Simulation summary

isolated neutral Be–Ne atom pair, lowest unrestricted SCF solution located by scalar-relativistic r²SCAN → number of excess majority-spin electrons at a distance of 0.25 Å 2, number of excess majority-spin electrons at a distance of 0.3 Å 2, number of excess majority-spin electrons at a distance of 0.35 Å 2, number of excess majority-spin electrons at a distance of 0.4 Å 2, number of excess majority-spin electrons at a distance of 0.45 Å 0.00, number of excess majority-spin electrons at a distance of 0.5 Å 0.00